Simulation summary

- MnLi4O3 (R-3m, No. 166): DFT (r2SCAN) computed band gap 3.2 eV